With r2SCAN meta-GGA, we obtain for Sc3Zn4Al2 (No. 12) an average Bader volume per Sc atom of 12.1 Å³, an average Bader volume per Zn atom of 21.9 Å³ and an average Bader volume per Al atom of 17.0 Å³.

Calculations on Cu10Si3 (No. 176) with r2SCAN meta-GGA yield an average Bader volume per Cu atom of 11.2 Å³ and an average Bader volume per Si atom of 14.1 Å³.

With r2SCAN meta-GGA, we obtain for Ba2Cd(HPO4)2(H2PO4)2 (No. 14) an average Bader volume per Ba atom of 24.2 Å³, an average Bader volume per Cd atom of 14.5 Å³, an average Bader volume per H atom of 1.3 Å³, an average Bader volume per P atom of 2.8 Å³ and an average Bader volume per O atom of 15.9 Å³.

Calculations on La5Fe2 (No. 15) with r2SCAN meta-GGA yield an average Bader volume per La atom of 30.3 Å³ and an average Bader volume per Fe atom of 27.8 Å³.

With r2SCAN meta-GGA, we obtain for Er2MoO6 (No. 15) an average Bader volume per Er atom of 12.3 Å³, an average Bader volume per Mo atom of 9.3 Å³ and an average Bader volume per O atom of 12.9 Å³.

With r2SCAN meta-GGA, we obtain for Ca2Sn3 (No. 127) an average Bader volume per Ca atom of 15.8 Å³ and an average Bader volume per Sn atom of 38.2 Å³.

Calculations on Mn3Te8 (No. 148) with r²SCAN+rVV10 yield an average Bader volume per Mn atom of 13.7 Å³ and an average Bader volume per Te atom of 33.8 Å³.

Calculations on Y3Cu2Ga3 (No. 63) with r2SCAN meta-GGA yield an average Bader volume per Y atom of 16.6 Å³, an average Bader volume per Cu atom of 19.4 Å³ and an average Bader volume per Ga atom of 23.9 Å³.

Calculations on WPt5Zn4 (No. 123) with r2SCAN meta-GGA yield an average Bader volume per W atom of 13.3 Å³, an average Bader volume per Pt atom of 17.9 Å³ and an average Bader volume per Zn atom of 10.3 Å³.

With r2SCAN meta-GGA, we obtain for Pd9Pt2Sb (P4/mmm) an average Bader volume per Pd atom of 14.8 Å³, an average Bader volume per Pt atom of 17.2 Å³ and an average Bader volume per Sb atom of 16.4 Å³.

Calculations on Mg3Zr2NbN6 (C2/m) with r2SCAN meta-GGA yield an average Bader volume per Mg atom of 4.8 Å³, an average Bader volume per Zr atom of 10.4 Å³, an average Bader volume per Nb atom of 10.4 Å³ and an average Bader volume per N atom of 14.6 Å³.

With r2SCAN meta-GGA, we obtain for Ba8In3 (P-1) an average Bader volume per Ba atom of 38.7 Å³ and an average Bader volume per In atom of 67.3 Å³.